Calculated properties

Compound	Case	Functional	Remark	Result
CdF2 (111)	reaction Cd* + 2 F* + CH3OH(g) → Cd vacancy + CdF(OCH3)(g) + HF(g) at a top Cd atom (originally bonded to 7 F), 1.50 nm^2 surface supercell	r²SCAN+rVV10	this method missed its lab check on which materials etch	overall reaction energy, normalised to the number of atoms removed 5.18 eV
aqueous conversion of [Cd(C4H5O6)(H2O)6]⁺ (capped trigonal prismatic, singlet, ligand bound by 1 carboxyl O, protonated at alcohol O ×2 and carboxyl O) to [Cd(C4H5O6)(H2O)5]⁺ (octahedral, singlet, ligand bound by 1 carboxyl O, protonated at alcohol O ×2 and carboxyl O)	balanced by liquid water; ligand, in any protonation state: L-tartrate	LC-ωPBE-D3(BJ)/SMD//B3LYP-D4 with no outer waters	not checked against measurements	standard Gibbs energy change at 25 °C -22.6 kJ/mol